| Compound | Case | Theory | Remark | Result |
|---|---|---|---|---|
| a parallel bilayer of CdI2-type PbCl2 on InSe in AbbA CaB stacking | sites lettered from the bottom, anions in capitals, strained to a common lattice | rev-vdW-DF2 | not checked against measurements | electrostatic potential difference (vacuum above minus vacuum below) 21.0 mV; interlayer shear mode of rigid layers 15.0 1/cm; rigid-layer LBM frequency 23.8 1/cm |
| a 4-layer stack of BN in Ab Bc Ca Bc stacking | sites lettered from the bottom, anions in capitals | HSE06-D3(BJ) on r2SCAN+rVV10 geometries | not checked against measurements | electrostatic potential difference (vacuum above minus vacuum below) 116.8 mV; out-of-plane 2D polarization (positive upward) 1.034 pC/m |
| parallel bilayer of CdI2-type ZnCl2 on H-MoTe2 in AbA CaB stacking | stacking listed bottom to top, anions in uppercase, layers strained to a common in-plane lattice constant | rev-vdW-DF2 | not checked against measurements | electrostatic potential difference (vacuum above minus vacuum below) 147.5 mV; interlayer shear mode of rigid layers 12.2 1/cm; rigid-layer LBM frequency 29.1 1/cm |
| AbbA BccB-stacked parallel InSe bilayer | at 4 GPa vertical pressure, sites listed from the bottom up, capitals for anions | HSE06-D3(BJ) on r2SCAN+rVV10 geometries | not checked against measurements | electrostatic potential difference (vacuum above minus vacuum below) -1.6 mV |
| a parallel bilayer of MgCl2 on H-MoTe2 midway between AbA BcA and AbA CaB stacking | sites lettered from the bottom, anions in capitals, strained to a common lattice | optB86b-vdW | not checked against measurements | electrostatic potential difference (vacuum above minus vacuum below) 163.3 mV |
| bilayer of WSSe (S-W-Se from the bottom) on MoSSe (S-Mo-Se from the bottom) in AbA BaB stacking | stacking listed bottom to top, anions in uppercase, layers strained to a common in-plane lattice constant | HSE06-D3(BJ) on r2SCAN+rVV10 geometries | not checked against measurements | electrostatic potential difference (vacuum above minus vacuum below) 1499.9 mV |
| a 5-layer stack of MoSe2 in AbA CaC AbA CaC AbA stacking | sites lettered from the bottom, anions in capitals | HSE06-D3(BJ) on r2SCAN+rVV10 geometries | not checked against measurements | electrostatic potential difference (vacuum above minus vacuum below) 0.0 mV; out-of-plane 2D polarization (positive upward) 0.000 pC/m |
| bilayer of α-In2Se3-type Ga2S3 (fourfold side down) in AbBcA BaAcB stacking | site order: bottom to top, uppercase = anion | optB86b-vdW | not checked against measurements | electrostatic potential difference (vacuum above minus vacuum below) -2773.3 mV; interlayer shear mode of rigid layers 16.0 1/cm; rigid-layer LBM frequency 29.1 1/cm |
| a bilayer of H-MoSTe (S-Mo-Te from the bottom) on MoSe2 in AbA BaB stacking | sites lettered from the bottom, anions in capitals, strained to a common lattice | HSE06-D3(BJ) on r2SCAN+rVV10 geometries | not checked against measurements | electrostatic potential difference (vacuum above minus vacuum below) 1541.6 mV |
| few-layer WSe$_{2}$ (N = 4) stacked as AbA–BaB–AcA–CaC | site order: bottom to top, uppercase = anion | HSE06-D3(BJ) on r2SCAN+rVV10 geometries | not checked against measurements | electrostatic potential difference (vacuum above minus vacuum below) -46.5 mV; out-of-plane 2D polarization (positive upward) -0.412 pC/m |
| MoS$_{2}$ multilayer with 4 layers in AbA BaB AbA BaB registry | site order: bottom to top, uppercase = anion | HSE06-D3(BJ) on r2SCAN+rVV10 geometries | not checked against measurements | electrostatic potential difference (vacuum above minus vacuum below) 0.0 mV; out-of-plane 2D polarization (positive upward) 0.000 pC/m |
| antiparallel bilayer of SnSe2 on ZrSe2 midway between AbC AcB and AbC BaC stacking | stacking listed bottom to top, anions in uppercase, layers strained to a common in-plane lattice constant | optB86b-vdW | not checked against measurements | electrostatic potential difference (vacuum above minus vacuum below) 26.2 mV |
| bilayer of H-WSTe (Te-W-S from the bottom) on MoSe2 in AbA BcB stacking | stacking listed bottom to top, anions in uppercase, layers strained to a common in-plane lattice constant | rev-vdW-DF2 | not checked against measurements | electrostatic potential difference (vacuum above minus vacuum below) -1271.9 mV; interlayer shear mode of rigid layers 14.5 1/cm; rigid-layer LBM frequency 27.1 1/cm |
| an antiparallel bilayer of PtS2 on GaS midway between AbbA BaC and AbbA CbA stacking | sites lettered from the bottom, anions in capitals, strained to a common lattice | HSE06-D3(BJ) on r2SCAN+rVV10 geometries | not checked against measurements | electrostatic potential difference (vacuum above minus vacuum below) -82.0 mV |
| an antiparallel bilayer of ZrSe2 in AbC AcB stacking | under a vertical pressure of 8 GPa, sites lettered from the bottom, anions in capitals | optB86b-vdW | not checked against measurements | electrostatic potential difference (vacuum above minus vacuum below) 85.1 mV; interlayer shear mode of rigid layers 28.6 1/cm; rigid-layer LBM frequency 66.5 1/cm; ⟨φ⟩_top − ⟨φ⟩_bottom (layer averages of the electrostatic potential at the atoms) 62.7 mV |
| 180°-twisted SnSe$_{2}$ bilayer with AbC AcB stacking | at 1 GPa vertical pressure, sites listed from the bottom up, capitals for anions | optB86b-vdW | not checked against measurements | electrostatic potential difference (vacuum above minus vacuum below) 37.4 mV; interlayer shear mode of rigid layers 22.2 1/cm; rigid-layer LBM frequency 33.6 1/cm; ⟨φ⟩_top − ⟨φ⟩_bottom (layer averages of the electrostatic potential at the atoms) 42.9 mV |
| stack of α-In2Se3-type Ga2Se3 (fourfold side up), α-In2Se3-type Ga2Se3 (fourfold side down) and α-In2Se3-type Ga2Se3 (fourfold side down) (bottom to top) in AcBbA BcCaB CaAbC stacking | site order: bottom to top, uppercase = anion | HSE06-D3(BJ) on r2SCAN+rVV10 geometries | not checked against measurements | electrostatic potential difference (vacuum above minus vacuum below) -1292.5 mV; out-of-plane 2D polarization (positive upward) -11.444 pC/m |
| bilayer of α-In2Se3 (fourfold side down) in AbBcA BaAcB stacking | site order: bottom to top, uppercase = anion | rev-vdW-DF2 in Quantum ESPRESSO on VASP's geometries | not checked against measurements; rough, as the gap is nearly or fully closed; a layer's own planes slip at some shifts, so it may keep its form only by symmetry | electrostatic potential difference (vacuum above minus vacuum below) -1890.3 mV |
| an antiparallel bilayer of PtSe2 on ZrS2 in AbC CbA stacking | sites lettered from the bottom, anions in capitals, strained to a common lattice | HSE06-D3(BJ) on r2SCAN+rVV10 geometries | not checked against measurements | electrostatic potential difference (vacuum above minus vacuum below) 122.9 mV |
| WS$_{2}$ multilayer with 4 layers in AbA BaB AbA BaB registry | site order: bottom to top, uppercase = anion | HSE06-D3(BJ) on r2SCAN+rVV10 geometries | not checked against measurements | electrostatic potential difference (vacuum above minus vacuum below) 0.0 mV; out-of-plane 2D polarization (positive upward) 0.000 pC/m |
| a bilayer of WSSe (S-W-Se from the bottom) on WSe2 in AbA AcA stacking | sites lettered from the bottom, anions in capitals, strained to a common lattice | HSE06-D3(BJ) on r2SCAN+rVV10 geometries | not checked against measurements | electrostatic potential difference (vacuum above minus vacuum below) 717.8 mV |
| parallel bilayer of WSi2N4 on MoSi2N4 in AbBcBbA CaAbAaC stacking | stacking listed bottom to top, anions in uppercase, layers strained to a common in-plane lattice constant | rev-vdW-DF2 | not checked against measurements | electrostatic potential difference (vacuum above minus vacuum below) -136.5 mV; interlayer shear mode of rigid layers 16.3 1/cm; rigid-layer LBM frequency 30.0 1/cm |
| AbA AcB structure of the antiparallel (AP) bilayer with SnS$_{2}$ above H-MoTe$_{2}$ | stacking listed bottom to top, anions in uppercase, layers strained to a common in-plane lattice constant | HSE06-D3(BJ) on r2SCAN+rVV10 geometries | not checked against measurements | electrostatic potential difference (vacuum above minus vacuum below) 21.8 mV |
| 180°-twisted PtS$_{2}$ bilayer with AbC AcB stacking | site order: bottom to top, uppercase = anion | rev-vdW-DF2 | not checked against measurements | electrostatic potential difference (vacuum above minus vacuum below) 105.3 mV; interlayer shear mode of rigid layers 20.3 1/cm; rigid-layer LBM frequency 30.5 1/cm; ⟨φ⟩_top − ⟨φ⟩_bottom (layer averages of the electrostatic potential at the atoms) 97.5 mV |